Computed values

Compound & Space group & Functional & Mean bond length at the Br site for 4-fold coordination [Å] \\
\hline
Br₅ClKNa₂Y & P1 & HSE06 hybrid DFT & 3.041 \\